Computed values

[r2SCAN on HSE06 geometries] wurtzite ZnO (P63mc), Tc on Zn's site, charge +1, spin 2, about Cs symmetry, nucleus: Tc with 5 O at 2.05 to 2.19 Å, part of the defect and with the most spin (remark: transition-metal guests' couplings missed their lab check; the orbital term is left out, and may be large): a_iso for technetium-99 = -274 MHz, technetium-99 anisotropic hyperfine coupling b (A∥ = a + 2b) = -28.9 MHz